First-principles data

Crystal & Space group & Case & Method & Remark & Result \\
\hline
amorphous HfO2 bearing 6.7 OH groups per square nanometer & - & Cl atom (bonded to Hf of the surface) of reacted SiH3Cl (split into SiH3 (on O) and Cl (on Hf)), adsorbate coverage of 0.84 per nm² & r2SCAN+rVV10 & one small patch, and a learned potential made the glass; other products may be lower & bond length Cl-Hf (to the surface) 2.53 Å; height above the adsorbate-free surface's top heavy atom 0.8 Å \\
α-cristobalite SiO2(101) with 4.9 single silanols per nm² & - & band of the rock of CH2 bonded to two C (the lower in wavenumber of 2 such; one mode per cell) at the reacting site after the step O-H* + Ir(MeCp)(chd) → O-Ir(chd)* + MeCpH (chd = 1,3-cyclohexadiene), 1.6 nm² cell & r2SCAN+rVV10 & not checked against measurements; the product may have lower forms & infrared intensity (per cell, field normal to the surface) 1.1 km/mol \\
sapphire (Al2O3) & - & defect pair of a chlorine-for-oxygen substitution and a zirconium-for-aluminum substitution (ClO–ZrAl), charge 0, spin 1, about C1 symmetry, nucleus: Al with 6 O at 1.85 to 2.01 Å, 3.47 Å from the atom with the most spin & PBEsol on HSE06 geometries & the ground state is unsure & quadrupole coupling eQVzz/h of ²⁷Al -5.96 MHz; net spin on the atom (in its Voronoi cell) 0.006 electrons \\
bare rutile SnO2(110) & - & ordered monolayer of the carboxylic acid C12H24O2 (R-COOH → RCOO* + H*, R = undecyl, H* on a surface anion) & BEEF-vdW on rev-vdW-DF2 geometries & not checked against measurements; sensitive to the slab's thickness; a small difference, which magnifies errors & reaction energy per added molecule (on going from 2.33 to 3.11 per nm², negative if favourable) -2.1 eV \\
HCOO on Ru(10-15) with 1.2 DMBD nm⁻² preadsorbed & - & 1.69 nm² cell, dmbd: 2,3-dimethylbutadiene & RPBE//rev-vdW-DF2 & the same calculation in rev-vdW-DF2 missed its lab check on clean surfaces; the clean surface's cell may differ in width & change in adsorption energy from the clean surface (positive if weaker) 0.04 eV \\
the reaction CH2CH(CH2)O* → CH2CHCH2* + O* on Pt(111) & - & - & harmonic transition-state theory on rev-vdW-DF2 & this method missed its lab check on barriers & log10 of the forward rate constant in s⁻¹ (200 °C) 1.7; log10 of the forward rate constant in s⁻¹ (300 °C) 3.7; log10 of the forward rate constant in s⁻¹ (400 °C) 5.2; log10 of the backward rate constant in s⁻¹ (300 °C, per site at unit coverages) 0.8 \\
O_i near the a-Al2O3/a-InGaZnO4 interface & - & 6.0 Å into the amorphous InGaZnO4 from interface 2, bonded to 2 O at charge +2, bonded to 1 Ga + 3 In + 1 Zn at charge -2, Fermi level at the VBM of amorphous InGaZnO4, against O2 molecules & r²SCAN & one site in one model; not converged with the cell's size; not checked against measurements & formation energy (charge +1) 0.67 eV \\
MgO & - & cobalt-for-magnesium substitution (CoMg), spin magnetic moments of 1 and 0 μB in charge states +2 and +1, respectively & DD-r2SCAN & the spin is unsure; a lower electronic state was found & transition level above valence band (+2/+1) 1.17 eV; transition level below conduction band (+2/+1) 7.46 eV \\
AlH3(a) → AlH2(a) + H(a) on RuAl(110)-Al/Ru & - & - & harmonic transition-state theory on RPBE//rev-vdW-DF2 & - & log10 of the forward rate constant in s⁻¹ (200 °C) 12.0; log10 of the forward rate constant in s⁻¹ (300 °C) 12.2; log10 of the forward rate constant in s⁻¹ (400 °C) 12.3; log10 of the reaction probability per collision from the gas (300 °C) 0.0 \\
Al(N(CH3)2)(CH3) adsorbed at the Al termination of D0₂₃ ZrAl3(110) & - & - & RPBE//rev-vdW-DF2 & the same calculation in rev-vdW-DF2 missed its lab check & formation energy (against Al(s), CH4(g), NH3(g) and H2(g)) 1.82 eV \\
non-crystalline In–Ga–Zn oxide with [In]:[Ga]:[Zn] = 1:3:6 & - & O atom (bonded to 1 In, 1 Ga and 1 Zn at 1.84 to 2.12 Å) (the lower in coupling of 2 such), melt-quench model no. 5, without defects & LAK on r2SCAN geometries & such values missed their lab check; a learned potential made the glass & quadrupole coupling C_Q of ¹⁷O 4.64 MHz \\
amorphous oxide of In and Zn in the atomic ratio 2:1 & - & Zn atom (bonded to 5 O; 3.34 Å from the defect) at an O vacancy (charge 0; the missing O was bonded to 3 In; nearest metals In at 1.7 Å, In at 2.3 Å, In at 2.5 Å, In at 3.0 Å and In at 3.2 Å) & HSE06 on r2SCAN geometries & such values missed their lab check; a learned potential made the glass; the structure isn't a minimum in HSE06; the sign means little, as η is near 1 & quadrupole coupling C_Q of ⁶⁷Zn -20.4 MHz \\
reaction TiI4(g) + 4 SiH2Cl2(g) → TiSi2(s) + SiCl2(g) + SiI2(g) + 6 HCl(g) + 2 HI(g) & - & - & ωB97M-V with measured sublimation enthalpies and rev-vdW-DF2's formation energy of the solid & this method missed its lab check & reaction enthalpy at 298 K 7.47 eV \\
etch reaction of GeH(OH)2-GeH3 with NH4⁺/HF2⁻ (germanium cluster model, Ge-Ge bond breaking, aqueous) & - & explicit solvation by 3 extra waters, 1 molar etchant in preassociated form, associative channel & ωB97M-V/C-PCM//B3LYP-D4 & this method missed its lab check; the change with temperature is unreliable; ωB97M-V's barriers for Ge and SiGe are far above those from measured etch rates & log10 of the Eyring rate per bond in s⁻¹ (80 °C, 1 mol/L of preassociated etchant) -8.0 \\
ordered Hf0.5Zr0.5O2 & Pc, monoclinic & defect pair of a tantalum-for-hafnium substitution and an oxygen vacancy defect (TaHf–VO), polar orthorhombic phase, Hf and Zr in alternate (001) planes, charge 0, spin 1/2, on the O site with 2 Hf and 2 Zr at a mean 2.19 Å, about C1 symmetry, nucleus: Hf with 7 O at 2.04 to 2.25 Å, 3.51 Å from the atom with the most spin & DD-PBE0 on HSE06 geometries & - & net spin on the atom (in its Voronoi cell) 0.003 electrons \\
BN & F-43m & Si on B's site, charge 0, spin 1/2, about C3v symmetry, nucleus: N with 4 B at 1.57 Å, 2.99 Å from the atom with the most spin, mean of 3 alike & r2SCAN on HSE06 geometries & this charge is never the stable one; the cell is far too small for this state; in a test radical the isotropic part was over 25% off the all-electron value & isotropic ¹⁴N hyperfine coupling a 17.2 MHz; axial ¹⁴N hyperfine coupling b (A∥ = a + 2b) 0.03 MHz \\
rutile GeO2 & P4_2/mnm, tetragonal & interstitial cobalt (Co_i) & r2SCAN with HSE06 band edges & a lower state may be missing; an unsure finite-size correction & zero phonon line (electron capture at charge +3) 2.03 eV; relaxation energy (electron capture at charge +3) 1.17 eV; mean phonon energy (electron capture at charge +3) 72 meV; lower bound on the Huang Rhys factor (electron capture at charge +3) 16.3; classical barrier to nonradiative capture (electron capture at charge +3) 0.16 eV; emission width at 300 K (electron capture at charge +3) 0.73 eV \\
a single Mn adatom on graphene under 3% of biaxial tension & - & - & GGA-PBEsol & the same calculation in r2SCAN+rVV10 missed its lab check on metal adatoms; a closer site of lower spin may have been missed & adsorption energy from the free atom (negative if bound) -0.697 eV \\
otherwise H-covered Si(110) & - & band of the rock of GeH2 bonded to Ge and Si (mixed with the rock of GeH3 bonded to Ge; one mode per cell) at the reacting site after the step Ge2H6(g) → Ge2H5* + H* (at two bonded surface atoms (bare Si and bare Si)), 1.3 nm² cell & GGA-PBEsol & not checked against measurements; the product may have lower forms; less sure, as it couples to atoms that were held & infrared intensity (per cell, field normal to the surface) 0.1 km/mol \\